First-principles data

substitutional Zn on the Si site 2.3 Å below the Mo/Si-terminated (110) surface of tetragonal MoSi2; RPBE on rescaled rev-vdW-DF2 geometries (remark: the same calculation in rev-vdW-DF2 missed its lab check on pure metals); substitutional energy of Zn at the Si site (μ_Zn and μ_Si from the pure solids) 1.32 eV; segregation energy E_seg with respect to the same type of site at a depth of 4.5 Å (negative if this site is favoured) 0.10 eV